Calculated properties

| Crystal | Space group | Case | measured | Theory | Result |
|---|---|---|---|---|---|
| RuTiS4 | Cmmm | at 10 GPa | - | PBEsol | lattice parameter along the a axis 7.650 Å; b-axis lattice constant 7.695 Å; lattice constant c 3.402 Å; volumetric mass density 4.596 g/cm^3; mean nearest-neighbour distance 2.278 Å; shortest Ru–neighbor distance in the first coordination shell 2.265 Å |
| GeSi2C3 | Imm2, No. 44 | - | - | PBE | lattice parameter along the a axis 2.941 Å; b-axis lattice constant 3.217 Å; lattice constant c 14.35 Å; volumetric mass density 4.033 g/cm^3; mean nearest-neighbour distance 1.837 Å |
| CdNi2F8 | I422, No. 97 | - | - | PBE+U | lattice parameter along the a axis 5.266 Å; lattice constant c 10.43 Å |
| V4CN3 | P3m1, No. 156 | - | - | r2SCAN | lattice parameter along the a axis 3.040 Å; lattice constant c 10.80 Å; volumetric mass density 4.950 g/cm^3; mean nearest-neighbour distance 1.884 Å; shortest C–neighbor distance in the first coordination shell 1.906 Å; d_max from C to its first coordination shell 1.931 Å |
| Pt3Cd3Ga2 | Pmm2, No. 25 | uniaxial strain ε = -0.8% along [001] | - | PBE | lattice parameter along the a axis 4.179 Å; b-axis lattice constant 7.331 Å; volumetric mass density 11.93 g/cm^3; mean nearest-neighbour distance 2.624 Å; shortest Ga–neighbor distance in the first coordination shell 2.432 Å; d_max from Ga to its first coordination shell 2.919 Å |
| CaCdBr4 | P2/m, No. 10 | uniaxial strain ε = -1.5% along [001] | - | PBE+D3(BJ) | lattice parameter along the a axis 6.334 Å; b-axis lattice constant 4.115 Å; lattice constant c 6.965 Å; volumetric mass density 4.320 g/cm^3; mean nearest-neighbour distance 2.819 Å; shortest Ca–neighbor distance in the first coordination shell 2.877 Å |
| CuAu-ordered Ga2PAs | P-4m2 | - | - | PBEsol | lattice parameter along the a axis 3.923 Å; lattice constant c 5.545 Å; volumetric mass density 4.775 g/cm^3; mean nearest-neighbour distance 2.388 Å; shortest As–neighbor distance in the first coordination shell 2.431 Å; d_max from As to its first coordination shell 2.431 Å |
| ordered MoSe0.25Te1.75 | Pm, No. 6 | - | - | rev-vdW-DF2 | lattice parameter along the a axis 6.068 Å; b-axis lattice constant 3.505 Å; lattice constant c 13.98 Å; volumetric mass density 7.573 g/cm^3; mean nearest-neighbour distance 2.684 Å; conventional unit cell angle β 90.03 deg |
| ordered ScGa0.5Al0.5O3 | R3, No. 146 | external pressure of 2.5 GPa | - | PBEsol | lattice parameter along the a axis 5.107 Å; lattice constant c 13.37 Å; volumetric mass density 4.661 g/cm^3; mean nearest-neighbour distance 1.930 Å; shortest Al–neighbor distance in the first coordination shell 1.873 Å; d_max from Al to its first coordination shell 1.970 Å |
| GeSi2O6 | C2, No. 5 | uniaxial strain ε = +1.6% along [100] | - | PBEsol | lattice parameter along the a axis 8.798 Å; b-axis lattice constant 4.907 Å; lattice constant c 5.486 Å; volumetric mass density 3.152 g/cm^3; mean nearest-neighbour distance 1.639 Å; shortest O–neighbor distance in the first coordination shell 1.623 Å |
| HfSnCl8 | P2, No. 3 | uniaxial strain ε = -3% along [100] | - | PBE+D3(BJ) | lattice parameter along the a axis 6.001 Å; b-axis lattice constant 7.473 Å; lattice constant c 6.253 Å; volumetric mass density 3.579 g/cm^3; mean nearest-neighbour distance 2.385 Å; shortest Hf–neighbor distance in the first coordination shell 2.316 Å |
| LiYPCl | R3m, No. 160 | under biaxial strain of +1.5% in the (0001) plane | - | PBE+D3(BJ) | lattice parameter along the a axis 4.004 Å; lattice constant c 18.71 Å; volumetric mass density 3.112 g/cm^3; mean nearest-neighbour distance 2.663 Å; shortest Li–neighbor distance in the first coordination shell 2.541 Å; d_max from Li to its first coordination shell 2.541 Å |
| Eu2ZnGe3 | P-3m1, No. 164 | - | - | PBE+U | lattice parameter along the a axis 4.302 Å; lattice constant c 18.33 Å |
| ordered SnTe0.5S0.5Se | - | isolated sheet | - | PBE | lattice parameter along the a axis 3.835 Å; b-axis lattice constant 6.776 Å; mean nearest-neighbour distance 2.722 Å; separation of the outermost nuclei along the surface normal 3.501 Å; shortest Se–neighbor distance in the first coordination shell 2.730 Å; d_max from Se to its first coordination shell 2.770 Å |
| La2IrAuSi2 | Imm2, No. 44 | uniaxial strain ε = +3% along [100] | - | PBEsol | lattice parameter along the a axis 4.354 Å; b-axis lattice constant 4.226 Å; lattice constant c 14.45 Å; volumetric mass density 9.033 g/cm^3; mean nearest-neighbour distance 2.642 Å; shortest Au–neighbor distance in the first coordination shell 2.478 Å |
| GePb3C3Sn | Pmm2, No. 25 | - | - | r2SCAN | lattice parameter along the a axis 3.782 Å; b-axis lattice constant 7.932 Å; lattice constant c 5.523 Å; volumetric mass density 8.508 g/cm^3; mean nearest-neighbour distance 2.330 Å |
| CuIn4 | I4/mmm, No. 139 | - | - | PBE | lattice parameter along the a axis 3.304 Å; lattice constant c 21.63 Å; volumetric mass density 7.357 g/cm^3; mean nearest-neighbour distance 3.047 Å; shortest In–neighbor distance in the first coordination shell 2.876 Å; d_max from In to its first coordination shell 3.425 Å |
| MnTiO4 | Cmmm, No. 65 | under biaxial strain of +0.8% in the (100) plane | - | LDA | lattice parameter along the a axis 6.261 Å; b-axis lattice constant 6.383 Å; lattice constant c 2.887 Å; volumetric mass density 4.801 g/cm^3; mean nearest-neighbour distance 1.882 Å; shortest O–neighbor distance in the first coordination shell 1.873 Å |
| LiPt4Au2Cd | Pmmm, No. 47 | under biaxial strain of +2.4% in the (001) plane | - | LDA | lattice parameter along the a axis 2.840 Å; b-axis lattice constant 5.642 Å; lattice constant c 7.751 Å; volumetric mass density 17.29 g/cm^3; mean nearest-neighbour distance 2.756 Å; shortest Pt–neighbor distance in the first coordination shell 2.730 Å |
| Cu2CdSnO4 | P-3m1 | at 2 GPa | - | PBE+D3(BJ) | lattice parameter along the a axis 3.254 Å; lattice constant c 10.88 Å; volumetric mass density 7.027 g/cm^3; mean nearest-neighbour distance 2.123 Å; shortest Cu–neighbor distance in the first coordination shell 2.047 Å; d_max from Cu to its first coordination shell 2.047 Å |
| Ga2AlPAs2 | Imm2 | - | - | PBEsol | lattice parameter along the a axis 3.962 Å; b-axis lattice constant 3.962 Å; lattice constant c 16.74 Å; volumetric mass density 4.388 g/cm^3; mean nearest-neighbour distance 2.413 Å |
| AlBN2 | C2/m, No. 12 | - | - | rev-vdW-DF2 | lattice parameter along the a axis 13.28 Å; b-axis lattice constant 2.757 Å; lattice constant c 5.013 Å; volumetric mass density 2.507 g/cm^3; mean nearest-neighbour distance 1.538 Å; conventional unit cell angle β 108.2 deg |
| GaP | P6_3/mmc, No. 194 | external pressure of 1.5 GPa | GaP (cubic -43m, F-43m) at ambient pressure: density 4130 kg/m³, or 4.13 g/cm³ | r2SCAN+rVV10 | lattice parameter along the a axis 3.861 Å; lattice constant c 7.074 Å; volumetric mass density 3.663 g/cm^3; mean nearest-neighbour distance 2.229 Å; minimum nearest-neighbour distance for Ga 2.229 Å |
| Zn3SSe2 | I-4m2, No. 119 | - | - | PBEsol | lattice parameter along the a axis 3.922 Å; lattice constant c 16.62 Å; volumetric mass density 5.016 g/cm^3; mean nearest-neighbour distance 2.387 Å; shortest S–neighbor distance in the first coordination shell 2.345 Å; d_max from S to its first coordination shell 2.345 Å |